{"compound": "Fe2P-type Pt₂Ge", "system": "at the r2SCAN equilibrium geometry", "method": "r2SCAN + Boltzmann transport with a constant mean free path", "remark": "this method missed its lab check; the mean Hall coefficient's sign depends on the scattering that is assumed", "normal Hall coefficient at 295 K (low field along a, negative for n-type conduction) [×10⁻¹⁰ m³/C]": 5.80, "low-field ordinary Hall coeff. (295 K, B ∥ c, n-type negative) [×10⁻¹⁰ m³/C]": -2.44, "directionally averaged low-field Hall coefficient R_0 at T = 295 K [×10⁻¹⁰ m³/C]": 3.05}
{"compound": "NaZnSb", "space_group": "P4/nmm", "system": "at the r2SCAN equilibrium geometry", "method": "r2SCAN+SOC + Boltzmann transport with a constant relaxation time", "remark": "the same calculation in r2SCAN missed its lab check on Hall coefficients for a constant mean free path; its Fermi surface is small, so slight doping could change this greatly; it has a gap, or nearly one, in some functional, so may be no metal; so anisotropic that a polycrystal's value can lie far from the mean", "normal Hall coefficient at 295 K (low field along a, negative for n-type conduction) [×10⁻¹⁰ m³/C]": 97.7, "low-field ordinary Hall coeff. (295 K, B ∥ c, n-type negative) [×10⁻¹⁰ m³/C]": -164, "directionally averaged low-field Hall coefficient R_0 at T = 295 K [×10⁻¹⁰ m³/C]": 10.3}
{"compound": "SrZn₁₁", "space_group": "I4₁/amd", "system": "at the r2SCAN equilibrium geometry", "method": "HSE06 + Boltzmann transport with a constant mean free path", "remark": "the same calculation in r2SCAN missed its lab check; the mean Hall coefficient's sign depends on the scattering that is assumed", "normal Hall coefficient at 295 K (low field along a, negative for n-type conduction) [×10⁻¹⁰ m³/C]": 2.98, "low-field ordinary Hall coeff. (295 K, B ∥ c, n-type negative) [×10⁻¹⁰ m³/C]": -0.435, "directionally averaged low-field Hall coefficient R_0 at T = 295 K [×10⁻¹⁰ m³/C]": 1.84}
{"compound": "Ba5Ga5Pb", "space_group": "P-6m2", "system": "r2SCAN structure", "method": "HSE06 + Boltzmann transport with a constant relaxation time", "remark": "the same calculation in r2SCAN missed its lab check on Hall coefficients for a constant mean free path; may not be converged", "normal Hall coefficient at 295 K (low field along a, negative for n-type conduction) [×10⁻¹⁰ m³/C]": 9.42, "low-field ordinary Hall coeff. (295 K, B ∥ c, n-type negative) [×10⁻¹⁰ m³/C]": -8.75, "directionally averaged low-field Hall coefficient R_0 at T = 295 K [×10⁻¹⁰ m³/C]": 3.37}
{"compound": "L21 Cu₂TiIn", "system": "at the r2SCAN equilibrium geometry", "method": "r2SCAN+SOC + Boltzmann transport with a constant mean free path", "remark": "the same calculation in r2SCAN missed its lab check", "initial slope dρ_H/dB of the ordinary Hall resistivity at 295 K (negative if electron-like) [×10⁻¹⁰ m³/C]": -2.25}
{"compound": "Y₃ReB₇", "space_group": "Cmcm", "system": "r²SCAN geometry, a < c < b setting", "method": "HSE06 + Boltzmann transport with a constant mean free path", "remark": "the same calculation in r2SCAN missed its lab check; the mean Hall coefficient's sign depends on the scattering that is assumed", "normal Hall coefficient at 295 K (low field along a, negative for n-type conduction) [×10⁻¹⁰ m³/C]": -4.04, "ordinary Hall coefficient R_0 at 295 K in a weak field parallel to b (negative for electron-like carriers) [×10⁻¹⁰ m³/C]": 9.64, "low-field ordinary Hall coeff. (295 K, B ∥ c, n-type negative) [×10⁻¹⁰ m³/C]": 11.3, "directionally averaged low-field Hall coefficient R_0 at T = 295 K [×10⁻¹⁰ m³/C]": 5.62}
{"compound": "LaPd₂Ge₂", "space_group": "I4/mmm", "system": "at the r2SCAN equilibrium geometry", "method": "r2SCAN+SOC + Boltzmann transport with a constant mean free path", "remark": "the same calculation in r2SCAN missed its lab check", "normal Hall coefficient at 295 K (low field along a, negative for n-type conduction) [×10⁻¹⁰ m³/C]": 1.82, "low-field ordinary Hall coeff. (295 K, B ∥ c, n-type negative) [×10⁻¹⁰ m³/C]": -1.39, "directionally averaged low-field Hall coefficient R_0 at T = 295 K [×10⁻¹⁰ m³/C]": 0.754}
{"compound": "Pd₁₃Tl₉", "space_group": "P-3m1", "system": "at the r2SCAN equilibrium geometry", "method": "LAK + Boltzmann transport with a constant relaxation time", "remark": "the same calculation in r2SCAN missed its lab check on Hall coefficients for a constant mean free path; a component's sign depends on the scattering that is assumed", "normal Hall coefficient at 295 K (low field along a, negative for n-type conduction) [×10⁻¹⁰ m³/C]": -8.32, "low-field ordinary Hall coeff. (295 K, B ∥ c, n-type negative) [×10⁻¹⁰ m³/C]": -1.26, "directionally averaged low-field Hall coefficient R_0 at T = 295 K [×10⁻¹⁰ m³/C]": -5.97}
{"compound": "YPb₃", "space_group": "Pm-3m", "system": "at the r2SCAN equilibrium geometry", "method": "PBEsol + Boltzmann transport with a constant relaxation time", "remark": "the same calculation in r2SCAN missed its lab check on Hall coefficients for a constant mean free path", "initial slope dρ_H/dB of the ordinary Hall resistivity at 295 K (negative if electron-like) [×10⁻¹⁰ m³/C]": 0.877}
{"compound": "LaOs₂B₂", "space_group": "Fddd", "system": "r2SCAN-relaxed structure, a < b < c", "method": "r2SCAN+SOC + Boltzmann transport with a constant mean free path", "remark": "the same calculation in r2SCAN missed its lab check; the mean Hall coefficient's sign depends on the scattering that is assumed; so anisotropic that a polycrystal's value can lie far from the mean", "normal Hall coefficient at 295 K (low field along a, negative for n-type conduction) [×10⁻¹⁰ m³/C]": -1.15, "ordinary Hall coefficient R_0 at 295 K in a weak field parallel to b (negative for electron-like carriers) [×10⁻¹⁰ m³/C]": 1.43, "low-field ordinary Hall coeff. (295 K, B ∥ c, n-type negative) [×10⁻¹⁰ m³/C]": 3.65, "directionally averaged low-field Hall coefficient R_0 at T = 295 K [×10⁻¹⁰ m³/C]": 1.31}
{"compound": "Lu₂Ni₁₂P₇", "space_group": "P-6", "system": "at the r2SCAN equilibrium geometry", "method": "r2SCAN + Boltzmann transport with a constant relaxation time", "remark": "this method missed its lab check on Hall coefficients for a constant mean free path; a component's sign depends on the scattering that is assumed; so anisotropic that a polycrystal's value can lie far from the mean", "normal Hall coefficient at 295 K (low field along a, negative for n-type conduction) [×10⁻¹⁰ m³/C]": 0.196, "low-field ordinary Hall coeff. (295 K, B ∥ c, n-type negative) [×10⁻¹⁰ m³/C]": 4.28, "directionally averaged low-field Hall coefficient R_0 at T = 295 K [×10⁻¹⁰ m³/C]": 1.56}
{"compound": "BaBi₃", "space_group": "Pm-3m", "system": "at the r2SCAN equilibrium geometry", "method": "LAK + Boltzmann transport with a constant relaxation time", "remark": "the same calculation in r2SCAN missed its lab check on Hall coefficients for a constant mean free path; without dispersion, so weakly bound layers or chains may lie too far apart; the lattice has imaginary phonons at 295 K in one or more functionals", "initial slope dρ_H/dB of the ordinary Hall resistivity at 295 K (negative if electron-like) [×10⁻¹⁰ m³/C]": 1.32}